formula, symmetry, method, density [g/cm³], mean distance to the nearest neighbour [Å], mean distance from Hf to its 6 nearest neighbours [Å], mean distance from Sc to its 6 nearest neighbours [Å]
HfScN2, P4/mmm, PBEsol, 9.312, 2.234, 2.238, 2.238